We ran CCSD(T)//ωB97X-D3(BJ) on the reaction GeH2Br(g) + e⁻ → GeHBr(g) + H⁻(g) (remark: not checked against measurements) and found that its thermochemical threshold energy at 0 K is 1.20 eV. We ran ωB97M-V//ωB97X-D3(BJ) on the gas-phase dissociative ionization e⁻ + CoCl2(NCMe) → CoCl(NCMe)⁺ + Cl + 2 e⁻ (NCMe: acetonitrile) (remark: not checked against measurements) and found that its thermochemical threshold energy at 0 K is 10.61 eV.